DFT results

Crystal & System & Functional & Saddle-point distance R(H···Si) of the bond formed in the reaction [Å] & Saddle-point distance R(C···H) of the bond broken in the reaction [Å] & Si-C distance at the transition state (a bond that the reaction breaks, shorter of two) [Å] & Si-C distance at the transition state (a bond that the reaction breaks, longer of two) [Å] & Lower bound on the magnitude of the TS imaginary frequency [cm⁻¹] \\
\hline
otherwise hydrogen-covered, 2×1-reconstructed (001) surface of silicon & reaction CH2CH(CH3)2* → H* + CH2C(CH3)2(g) (β-hydride elimination; the group's β H atom goes to the Si atom that bore the alkyl) at the two atoms of one dimer (Si-CH2CH(CH3)2 and Si-H), 2.36 nm² supercell & r²SCAN+rVV10 & 1.59 & 2.03 & 2.07 & 2.49 & 363 \\